Calculated properties

LDA run on BaRhIrSi2 [No. 119] finished: V/N = 19.1 A^3/atom
SevenNet-0 (machine-learned potential) run on La2NiAgGe4 [No. 38] finished: V/N = 21.1 A^3/atom